DFT results

formula; symmetry; functional; shear modulus [GPa]; Young's modulus [GPa]
Na₄W₅S₂₀; No. 1; r²SCAN+rVV10; 16; 39